Calculated properties

tetragonal PdRu₃Sc₄ in P4/mmm, No. 123 by DFT (PBEsol) -> N(E) within ~0.4 eV of E_F 0.606 states/eV per atom
Mo5Ge3 in I4/mcm, -1.5% uniaxial strain along [110] by HSEsol -> N(E) within ~0.4 eV of E_F 0.500 states/eV per atom
cubic AsPtS in P2₁3, No. 198, in the PtSbS lattice by DFT (PBEsol) -> N(E) within ~0.4 eV of E_F 0.484 states/eV per atom
monoclinic Al₄CoNb₄Pt₃ in Pm, No. 6, -0.8% strain applied along the [010] axis by DFT (PBEsol) -> N(E) within ~0.4 eV of E_F 0.618 states/eV per atom, strain energy 0.217 meV/atom, uniaxial tensile stress (negative in compression) -0.655 GPa
tetragonal CoNi₉Pt₂ in P4/mmm, No. 123 by r2SCAN meta-GGA -> N(E) within ~0.4 eV of E_F 1.104 states/eV per atom, spin polarisation near the Fermi level -71.66 %, maximum local spin moment 2.049 Bohr magnetons
orthorhombic Sn₂Ti in Fddd, No. 70, in the MoSn₂ lattice by DFT (PBEsol) -> N(E) within ~0.4 eV of E_F 0.740 states/eV per atom, Voigt–Reuss–Hill shear modulus 44.19 GPa, Young's modulus (Voigt–Reuss–Hill average) 116.7 GPa, Poisson's ratio (Voigt–Reuss–Hill average) 0.320, isotropic aggregate V_P 4.644 km/s, transverse sound velocity v_t of the polycrystalline aggregate 2.389 km/s
orthorhombic C₂NbW in Pmm2, No. 25, +3% strain applied along the [100] axis by DFT (PBEsol) -> N(E) within ~0.4 eV of E_F 0.535 states/eV per atom, strain energy 21.55 meV/atom, uniaxial tensile stress (negative in compression) 21.72 GPa
rhombohedral CoS₆Ti₃ in R3, No. 146, R3 configuration, 45% heteroatomic pairs by DFT (PBEsol) -> N(E) within ~0.4 eV of E_F 0.615 states/eV per atom, spin polarisation near the Fermi level 14.35 %, maximum local spin moment 1.267 Bohr magnetons, total-energy difference E − E(ordered R3̄) 71.25 meV/atom
tetragonal CoIn₂Ni₉ in P4/mmm, No. 123 by DFT (PBEsol) -> N(E) within ~0.4 eV of E_F 1.154 states/eV per atom, spin polarisation near the Fermi level -41.95 %, maximum local spin moment 1.826 Bohr magnetons
monoclinic Al₂HfTi₂Zn₂ in Cm, No. 8, Cm configuration, 50% heteroatomic pairs by HSE06 hybrid DFT -> N(E) within ~0.4 eV of E_F 0.543 states/eV per atom
Sn4P5N3 in R3 by HSE06 hybrid DFT -> N(E) within ~0.4 eV of E_F 0.112 states/eV per atom
Al2Ga5N4As3 in Imm2 by rev-vdW-DF2 -> N(E) within ~0.4 eV of E_F 0.140 states/eV per atom
AuSnCo6In4 in P3m1 by r2SCAN meta-GGA -> N(E) within ~0.4 eV of E_F 0.667 states/eV per atom, spin polarisation near the Fermi level -45.54 %, maximum local spin moment 2.160 Bohr magnetons
FeAg9Zn2 in P4/mmm by DFT (PBEsol) -> N(E) within ~0.4 eV of E_F 0.567 states/eV per atom, spin polarisation near the Fermi level -45.16 %, maximum local spin moment 2.948 Bohr magnetons
rhombohedral Mo₃N₇Ti₂Zr₂ in R3m, No. 160 by HSE06 hybrid DFT -> N(E) within ~0.4 eV of E_F 0.400 states/eV per atom
Ti3Pt2Ni in P21/m by TM -> N(E) within ~0.4 eV of E_F 0.915 states/eV per atom